gas-phase dissociative ionization e⁻ + CH2NHMe → CH3NHCH⁺ + H + 2 e⁻, parent molecule: methylaminomethyl radical by CCSD(T)//ωB97X-D3(BJ) (remark: not checked against measurements) → thermochemical threshold energy at 0 K 10.79 eV